{"compound": "Ta2Zn4N", "space_group": "No. 143", "method": "r²SCAN", "ΔE_f [eV/atom]": -0.4}